V_O point defect at the 180° DW on (010) in o-HfO2 (Pca2_1), with the tetragonal pattern kept and the polar layers in register, at -2% biaxial strain across the polar axis, charge +2, defect at (0.25, 0.75, 0.25) of the non-polar parent's cell, 3-fold O site, one defect per 52 Å² of wall, wall moving with oxygen staying in its cation tetrahedron
functional: r2SCAN on r2SCAN+rVV10 geometries
remark: not checked against measurements
energy barrier for moving the defect-free domain wall over the same wall area: 0.190 eV

cubic scandium oxide, Al substituting for Sc adjacent to Zr substituting for Sc (Al_{Sc}–Zr_{Sc}), minimum-energy configuration at every charge state
functional: HSE06
remark: the supercell may bias an open shell's anisotropy; not checked against measurements
formation energy change ΔE_form of the defect in charge state 0 for a -1.5% hydrostatic change in cell volume: -92 meV
formation energy change ΔE_form of the defect in charge state 0 for a +1.5% hydrostatic change in cell volume: 87 meV
formation energy shift for q = 0 under -2% in-plane biaxial strain on (001), energetically preferred orientation: -145 meV
formation energy shift for q = 0 under +2% in-plane biaxial strain on (001), energetically preferred orientation: 121 meV
strain-induced shift in formation energy for the lowest-energy defect orientation, uniaxial stress along [110], -1% strain, q = 0: -38 meV
strain-induced shift in formation energy for the lowest-energy defect orientation, uniaxial stress along [110], +1% strain, q = 0: 13 meV

V_O + H near the Al2O3/In0.5Ga0.5As(001) interface with cation termination, d = 0.1 Å into In0.5Ga0.5As, measured from interface 1 (Al2O3 on the upper, cation-terminated (001) face of In0.5Ga0.5As)
functional: TASK
remark: one site in one model; shallow levels aren't counted; the passivant doesn't stay bonded at the defect
lowest-energy charge state over the entire In0.5Ga0.5As bandgap: 1 e

amorphous In-Ga-Zn oxide (In:Ga:Zn = 1:4:1), O atom (bonded to 2 Ga and 1 Zn at 1.85 to 1.87 Å), defect-free, quenched sample 7
functional: r²SCAN
remark: such values missed their lab check; a learned potential made the glass
C_Q (e²qQ/h) of ¹⁷O: 4.25 MHz
EFG tensor asymmetry: 0.23

rock-salt magnesium oxide, Tc substituting for Mg (Tc_{Mg}), charge +3, spin 1, about D4h symmetry, nucleus: Tc with 6 O at 1.93 to 2.01 Å, part of the defect and with the most spin
functional: HSE06
remark: not checked against measurements
e²qQ/h of ⁹⁹Tc: 34.8 MHz
asymmetry parameter of the electric-field-gradient (EFG) tensor: 0.00

dissociative electron capture by gaseous Pt(CO)3(PH3) to form the Pt(CO)2(PH3)⁻ anion and neutral CO
functional: CCSD(T)//ωB97X-D3(BJ)
remark: not checked against measurements
reaction threshold energy from thermochemistry at 0 K: -0.08 eV

c-silicon, substitutional S impurity adjacent to a substitutional Sb impurity (S_{Si}–Sb_{Si}), charge 0, spin 1/2, about C3v symmetry, nucleus: Si with 4 Si at 2.36 Å, 4.46 Å from the atom with the most spin, mean of 3 alike
functional: HSE06
remark: the cell is far too small for this state
net spin within the atom's Voronoi cell: 0.002 electrons
Ns↑ − Ns↓ in the atom's PAW sphere: 0.001 electrons

B out-diffusion at the Si-terminated tetragonal WSi2(112) surface, 1.2 B atoms/nm², from the most stable subsurface site within 2.15 Å of the surface to the most stable surface site
functional: rev-vdW-DF2 + harmonic transition-state theory
remark: not checked against measurements
rate constant at 200 °C expressed as log₁₀(k/s⁻¹): 4.9
rate constant at 300 °C expressed as log₁₀(k/s⁻¹): 6.4
rate constant at 400 °C expressed as log₁₀(k/s⁻¹): 7.5